vdW-DF2 predicts that orthorhombic InBi [Pmmn] (remark: doubtful) has a ΔE (vs. F-43m phase) of 70.41 meV atom⁻¹.
rigid-ion Morse (force field) predicts that orthorhombic TiSiO₄ [Cmcm] has a ΔE (vs. F-43m phase) of 30.59 meV atom⁻¹.